Calculated properties

When Pd (space group R-3m) is calculated with r2SCAN+SOC, the anisotropy constant K is -1.55 MJ/m³, the MAE is -0.15 meV per magnetic atom and the magnetic polarization J (spin only) is 0.32 T.

We ran r2SCAN+SOC on Ga8MnZr2 (space group P4/mmm) and found that its anisotropy constant K is -0.30 MJ/m³ and its MAE is -0.34 meV per magnetic atom.

We ran r2SCAN+SOC on NaTcF6 (space group R-3) and found that its anisotropy constant K is -8.11 MJ/m³, its MAE is -6.0 meV per magnetic atom and its magnetic polarization J (spin only) is 0.20 T.

We ran r2SCAN+SOC on FeBaGe3 (space group I4mm) and found that its anisotropy constant K is -1.08 MJ/m³ and its MAE is -0.72 meV per magnetic atom.